First-principles data

r²SCAN on r²SCAN+rVV10 geometries run on hydroxylated m-HfO2(-111) slab with 2.3 singly coordinated and 2.3 bridge-bonded OH groups per nm² of surface, O atom (in CH3O3S; bonded to S, and to Hf of the surface; one of 2 alike) of reacted MeSO3H (split into CH3O3S (on Hf) and H (on O)), coverage 0.76 per nm² (remark: other products may be lower) finished: net Bader charge of the oxygen atom in the ground state = -1.36 e, O Bader charge (core-hole state, incl. hole charge) = -0.78 e, Bader electrons gained by the adsorbate upon core-hole creation (overestimates the charge transfer) = 0.17
rev-vdW-DF2//r²SCAN+rVV10 run on Si0.5Ge0.5(100)-(2×1) surface, each dimer atom capped by one H, etch step H2O2(g) → H2O (near the surface, with no covalent bond to it) + O (on the site's own Si and its neighbour Ge), with the surface's Si-Ge (the named bond) parted (the first reaction of H2O2 near the Si-Ge dimer bond of (*Ge)(*GeH)(*Si)SiH), at a site where one Si atom starts bonded to H at 1.49, Si at 2.36, Ge at 2.40, Ge at 2.45 Å, 1.22 nm² cell (remark: r2SCAN+rVV10 missed its lab check on barriers; another bond may react more easily; one random arrangement of the alloy) finished: Ea from the adsorbed state = 0.54 eV, transition-state energy vs. reactants at infinite separation = 0.31 eV, barrier height for the reverse reaction = 4.82 eV, overall energy barrier (largest energy rise from any state to any later state) = 0.54 eV
optB88-vdW//rev-vdW-DF2 run on the reaction Ta(NH3)Cl5* → Ta(HCl)(NH2)Cl4* on N-terminated ε-TaN(10-11) (remark: the same calculation in rev-vdW-DF2 missed its lab check; only an estimate, as no saddle converged; the top lies below the separated reactants or products) finished: activation barrier relative to the adsorbed reactant = 2.00 eV
transition-state theory with Eckart tunneling on ωB97M-V//ωB97X-D3(BJ) run on gas-phase oxidative-addition pathway from RhCl(PF3) + CH4 to RhH(CH3)Cl(PF3) (remark: this method missed its lab check on rates; needs a change of spin, so may be far slower; may be far slower at low pressure) finished: log10 of the high-pressure-limit rate constant (cm³ molecule⁻¹ s⁻¹) for the singlet pathway at 100 °C = -15.2, log10 of the high-pressure-limit rate constant (cm³ molecule⁻¹ s⁻¹) for the singlet pathway at 200 °C = -14.8, log10 of the high-pressure-limit rate constant (cm³ molecule⁻¹ s⁻¹) for the singlet pathway at 300 °C = -14.4, log10 of the high-pressure-limit rate constant (cm³ molecule⁻¹ s⁻¹) for the singlet pathway at 400 °C = -14.1
rev-vdW-DF2 run on otherwise H-covered Ge(110), band of the bend of GeH bonded to three Ge (2 modes per cell) at the reacting site before the step GeH4(g) → GeH3* + H* (at two bonded surface atoms (bare Ge and bare Ge)), 1.4 nm² cell (remark: not checked against measurements) finished: IR band intensity per simulation cell (electric field along the surface normal) = 1.7 km/mol
HSE06 run on AlN, interstitial Fe (Fe(i)) finished: dNN(Fe–N) at q = +3 = 2.00 Å, dNN(Fe–N) at q = +2 = 2.07 Å, dNN(Fe–N) at q = +1 = 2.05 Å, dNN(Fe–N) at q = 0 = 2.02 Å
harmonic transition-state theory on RPBE//rev-vdW-DF2 run on CH3C(C)CH3(a) → CH3C(C)CH2(a) + H(a) on the Ru(10-15) facet finished: log10(kf/s⁻¹) at 200 °C = 12.7, log10(kf/s⁻¹) at 300 °C = 12.8, log10(kf/s⁻¹) at 400 °C = 12.8, log10 of the reverse rate constant in s⁻¹ at 300 °C, per site at unit coverages = 6.6
r²SCAN+rVV10 run on amorphous Si3N4 with 4.3 F and 4.3 NH per nm², etch step (*N)3SiF + HF(g) + NH3(g) → (*N)2SiF2 + *NH + NH3(g) (HF breaking the Si-N back bond, with NH3 as the proton's relay), at the Si that starts bonded to F at 1.58, N at 1.73, N at 1.77 and N at 1.80 Å, whose 1.80 Å bond breaks, 1.16 nm² cell (remark: its edge-sharing tetrahedra may be unusually reactive; one patch of a glass that a learned potential made; one site of one small amorphous model; the surface is metastable, as it has a lower form) finished: new Si-F bond length in the product = 1.58 Å, new N-H bond length in the product = 1.02 Å
HSE06 on r²SCAN geometries run on low-density amorphous InGaZnO4 (4.75 g/cm³), O atom (neighbours Ga at 1.85 Å (which has 4 O), In at 2.09 Å (4 O), In at 2.39 Å (6 O); 3.19 Å from the defect) at an O vacancy (charge +1; the missing O was bonded to 3 In; nearest metals In at 2.0 Å, In at 2.3 Å, In at 2.4 Å, Ga at 3.3 Å and Ga at 3.7 Å) (remark: a learned potential made the glass; this form is never the stable one in HSE06) finished: integrated s spin density within the atom's PAW sphere = 0.006 electrons, p-orbital spin population in the atom's PAW sphere = 0.085 electrons
RPBE//rev-vdW-DF2 run on AlHCl(a) → AlCl(a) + H(a) on the W(110) facet (remark: no saddle, as the path falls straight to the products) finished: top of the proposed energy profile, referenced to the adsorbed reactant = 0.06 eV
r²SCAN+rVV10 run on one adsorbed Ir atom at a B-type step (triangular microfacet) of Ir(111) with an alternating Ir–Ge step edge (remark: this method missed its lab check on barriers; the adatom is metastable, as it's lower once it enters or rearranges the surface; the program warned about an electronic state; the added element's arrangement is assumed) finished: barrier for adatom descent by rolling over the step edge, from the upper-edge site = 0.682 eV, exchange barrier for interlayer transport down the step, measured from the upper-edge site = 0.112 eV
r²SCAN ΔSCF on r²SCAN+rVV10 geometries run on amorphous SiO2 surface at a coverage of 4.1 OH per nm², O atom (in a molecule with no bond to the surface; bonded to C; accepting 2 H bonds from O) of intact adsorbed tBuCOOH, coverage 0.69 per nm² (remark: its lab check passed, but had no case like this; one small patch, and a learned potential made the glass; the surface is metastable, as it has a lower form) finished: O 1s binding energy (referenced to the vacuum level of the adsorbate-free surface, calibrated to one measured line) = 538.10 eV, ΔEB(O 1s) relative to the substrate line = -0.10 eV, O 1s XPS shift due to initial-state effects, measured from the substrate's own peak = -0.02 eV, final-state component of the O 1s CLS (referenced to the substrate line) = -0.08 eV
PBEsol on rescaled r²SCAN geometries run on one oxygen atom introduced into the amorphous TaC structure, mean over cells, most stable site half filled in equilibrium with ideal triplet O2 gas (remark: not checked against measurements; the glass itself settled at a site, which makes this unsure; a most stable site has a host atom moved to another place, and a lower one may have been missed; a learned potential made the glass) finished: lg(p_gas/bar) at 25 °C = -115.9, lg(p_gas/bar) at 100 °C = -90.7, lg(p_gas/bar) at 400 °C = -46.1
rev-vdW-DF2 run on SiH3 adsorbed on O-precovered Mo(110) with 8.0 O atoms per nm², 1.12 nm² cell (remark: the layer rearranges into a higher form than its reference, and a lower one may exist; an adsorbed state may be short-lived) finished: total net Bader charge summed over the adsorbate atoms = -0.40 e, adsorption-induced work function change = 0.03 eV, upper end of the adsorbate's harmonic vibrational spectrum = 2152 1/cm
r2SCAN run on Al in No. 225, free-standing 0.69 nm thick (111) film, 3 atomic layers, with 7.3 H atoms/nm² adsorbed in an ordered layer on the top face (remark: not checked against measurements; the adsorbed layer is unstable against desorbing as molecules) finished: hydrogen adsorption energy ΔE_ads per adatom (referenced to ½ H2, negative if favorable, without zero-point correction) = 0.30 eV
LAK run on Ti2GaN in No. 194, r2SCAN structure finished: Sharvin conductance per unit area through the (0001) plane = 0.475 ×10¹⁵ S/m², Sharvin conductance per unit area through the (10-10) plane = 0.479 ×10¹⁵ S/m², Sharvin conductance per unit area through the (11-20) plane = 0.476 ×10¹⁵ S/m², Sharvin conductance per unit area through the (10-11) plane = 0.497 ×10¹⁵ S/m²
r²SCAN-D4//ωB97X-D3(BJ) run on gas-phase dissociative ionization e⁻ + Se(SMe)2 → Se(SMe) + SMe⁺ + 2 e⁻ (remark: not checked against measurements) finished: thermochemical threshold at 0 K = 11.10 eV
rev-vdW-DF2 with HSE06 band edges run on 3R-MoS2, interstitial B (B(i)), with the pure elements as reservoirs (remark: a lower state may be missing; not checked against measurements) finished: defect formation enthalpy with the Fermi energy at midgap = 3.20 eV, most stable charge state with the Fermi level at midgap = -1 e
ωB97M-V/SMD//B3LYP-D4 with 12 explicit outer waters and a learned potential's vibrations run on aqueous conversion of [Cu(SO3)(H2O)2]⁻ (trigonal planar, singlet, ligand bound by 1 S) to [Cu(SO3)(H2O)2]⁻ (T-shaped, singlet, ligand bound by 1 S), ligand, in any protonation state: sulfite (remark: not checked against measurements; unsure by about 10 kJ/mol) finished: standard free energy change ΔG° at 25 °C = 2.0 kJ mol⁻¹
HSE06+rVV10 on r²SCAN+rVV10 geometries run on one In atom on free-standing monolayer GaS with one S vacancy in the upper face (remark: not checked against measurements) finished: top-to-bottom penetration barrier (Eb) from the as-landed adsorbed state = 2.75 eV, activation energy for passing through the sheet from below, starting from the landing site = 2.53 eV
r²SCAN+rVV10 run on bare cobalt(0001), reaction HfCl4 → HfCl3* + Cl* at a full inhibitor layer of aniline (bound by aniline → C6H6N* + ½ H2; 2.0 per nm²), less one molecule per cell,, 1.47 nm² cell (remark: not checked against measurements) finished: energy change of reaction from isolated reactants to adsorbed products = -2.45 eV
PBEsol run on rutile TiO2, (110) film strained 25% of the way to the lattice of RhO2, space group Ima2, the ideal rutile cell's axes a ≤ b (remark: the same calculation in r2SCAN+rVV10 missed its lab check; its symmetry isn't settled; r2SCAN+rVV10 missed a lab check of how strain shifts anatase's soft mode; undoped rutile TiO2 comes out much too soft) finished: soft-mode frequency along the a axis = 94 1/cm, soft-mode frequency along the b axis = 94 1/cm, wavenumber of the soft transverse optical phonon polarised along c = 29 1/cm, soft-mode fraction of the ionic dielectric constant along a = 0.54, soft-mode fraction of the ionic dielectric tensor component ε_ion,bb = 0.54, relative weight of the soft mode in the phonon part of the permittivity (E ∥ c) = 0.96
r²SCAN+rVV10 + SOC run on S-site Si in free-standing 1T-SnS2 single layer (remark: the same atoms are lower as another defect; such values missed their lab check) finished: ε(+/2+) − Ev = 0.70 eV, Ec − ε(+/2+) = 1.25 eV, Fermi-level position of the +2/+1 charge-state transition, with the vacuum level as zero = -6.41 eV
ωB97M-V//ωB97X-D3(BJ) run on gas-phase dissociation SiH2Ph → SiH2 + Ph (remark: not checked against measurements) finished: bond dissociation energy (BDE) at 0 K = 3.15 eV
r²SCAN+rVV10 run on (11-20)-oriented 180° domain wall in GaP with the wurtzite structure, the armchair inversion boundary, at -3% biaxial strain across the polar axis (remark: not checked against measurements) finished: domain wall energy density = 381.3 mJ/m², domain-wall sideways-motion barrier per unit area (entire wall advancing one step) = 344.9 mJ/m², polarization jump across the domain wall = 201.4 μC cm⁻²
r²SCAN on r²SCAN+rVV10 geometries run on slab model of the tetragonal Hf0.5Zr0.5O2 (001) surface (P42/nmc, free-standing, 6 cation layers), indexed on a 3.6 × 3.6 × 5.2 Å cell, Hf and Zr in alternate planes, with 3 H2O taken up on each face per 26 Å² cell (remark: the same calculation in r2SCAN+rVV10 missed its lab check; the film left that phase as it relaxed, and what it became depends on the search) finished: energy of adsorption on the initially bare film, per H2O (negative when energetically favoured) = -1.108 eV
r²SCAN ΔSCF on r²SCAN+rVV10 geometries run on amorphous Al2O3 surface at a coverage of 7.2 OH per nm², O atom (bonded to C) of intact adsorbed CoCp(CO)2, coverage 0.90 per nm² (remark: its lab check passed, but had no case like this; one small patch, and a learned potential made the glass; the surface is metastable, as it has a lower form) finished: O 1s binding energy (referenced to the vacuum level of the adsorbate-free surface, calibrated to one measured line) = 539.12 eV, ΔEB(O 1s) relative to the substrate line = 3.09 eV, O 1s XPS shift due to initial-state effects, measured from the substrate's own peak = 3.05 eV, final-state component of the O 1s CLS (referenced to the substrate line) = 0.04 eV
DD-PBE0 on HSE06 geometries run on diamond cubic Si in Fd-3m, interstitial vanadium (V, which isn't a vacancy), charge +1, spin 2, about D2d symmetry, nucleus: V with 10 Si at 2.47 to 2.75 Å, part of the defect and with the most spin (remark: the ground state is unsure) finished: integrated spin magnetization in the atom's Voronoi volume = 2.484 electrons
r²SCAN-D4//rev-vdW-DF2 run on crystal-to-vapor transition 1/2 Sn2F4 → SnF2, molecules joined by long bonds, space group C2/c, 4 formula units per primitive cell (remark: the same calculation in rev-vdW-DF2 missed its lab check on differences between like compounds) finished: energy of sublimation in the static-lattice approximation = 176.3 kJ mol⁻¹, enthalpy of sublimation at 298 K = 172.4 kJ mol⁻¹
r2SCAN run on non-crystalline In–Ga–Zn oxide with [In]:[Ga]:[Zn] = 1:4:1, O atom (bonded to 2 Ga and 1 Zn; 2.87 Å from the defect) at an O vacancy holding one H (charge +1; as H on metal; the missing O was bonded to 3 Ga; nearest metals Ga at 1.8 Å, Ga at 2.3 Å, Ga at 2.8 Å, Ga at 3.0 Å and Ga at 3.1 Å) (remark: such values missed their lab check; a learned potential made the glass) finished: C_Q(¹⁷O) = 5.66 MHz, η (EFG) = 0.26
r²SCAN on PBEsol geometries run on RhSi in No. 198, randomly placed Si vacancies, 6.2 per 100 lattice sites, or 12% of the Si sites finished: approximate relative contribution of silicon to the PDOS at EF = 10 %, approximate relative contribution of rhodium to the PDOS at EF = 90 %
transition-state theory with Eckart tunneling on r²SCAN-D4//ωB97X-D3(BJ) run on the gas-phase reaction Ru(C2H5)Cp(CO)2 + cyclo[NHSiH2NHSiH2] → Ru(NHSiH2NHSiH2CH2CH3)Cp(CO)2, second reactant: a molecular model of a silazane ring of two Si; surface modeled: silicon nitride (remark: not checked against measurements; a structure keeps a stray imaginary mode) finished: log₁₀ of the rate coefficient in cm³ molecule⁻¹ s⁻¹ at 100 °C in the high-pressure limit = -42.8, log₁₀ of the rate coefficient in cm³ molecule⁻¹ s⁻¹ at 200 °C in the high-pressure limit = -37.2, log₁₀ of the rate coefficient in cm³ molecule⁻¹ s⁻¹ at 300 °C in the high-pressure limit = -33.4, log₁₀ of the rate coefficient in cm³ molecule⁻¹ s⁻¹ at 400 °C in the high-pressure limit = -30.8